Simulation summary

With DFT (PBEsol), we obtain for a (210)-oriented orthorhombic Th2Al2C3 surface (Pnnm) a surface energy of 1.55 J m⁻².
Calculations on a (10-1)-oriented monoclinic SnS2O6F2 surface (P21/c) with r2SCAN+rVV10 yield a surface energy of 0.26 J m⁻².
Calculations on a (130)-oriented orthorhombic Sr3Bi2O surface (Cmcm) with r2SCAN+rVV10 yield a surface energy of 0.60 J m⁻².
With r2SCAN meta-GGA, we obtain for a (11-20)-oriented trigonal Fe2Co3Ge surface (P-3m1) a surface energy of 2.24 J m⁻².
With r2SCAN+rVV10, we obtain for a (131)-oriented orthorhombic Ac3AlS6 surface (Cmc21) a surface energy of 0.75 J m⁻².
Calculations on a (111)-oriented cubic ordered MgSe0.75S0.25 surface (P-43m) with r2SCAN+rVV10 yield a surface energy of 0.76 J m⁻².
Calculations on a (010)-oriented orthorhombic CaGe2O3 surface (Pnma) with r2SCAN+rVV10 yield a surface energy of 0.18 J m⁻².
With r2SCAN meta-GGA, we obtain for a (010)-oriented monoclinic ZnSnSbP surface (Cc) a surface energy of 0.62 J m⁻².